{"formula": "InGaZnO₄ with an amorphous structure", "case": "O vacancy (charge +1; the missing O was bonded to 2 In and 1 Ga; nearest metals In at 2.1 Å, In at 2.2 Å, Ga at 3.0 Å, In at 3.2 Å and Ga at 3.5 Å)", "xc": "LAK on r2SCAN geometries", "remark": "not checked against measurements; a learned potential made the glass; it may ionize in a larger cell; this form is never the stable one in HSE06", "In, Ga and H hyperfine-induced ESR width (SD of the full spectrum about its centre) [mT]": 491.1, "standard deviation of the complete electron paramagnetic resonance line shape from hyperfine coupling to all indium, gallium and hydrogen nuclei but the single largest contributor [mT]": 46.4, "spin participation ratio (as a fraction of a cell of about 170 atoms)": 0.039}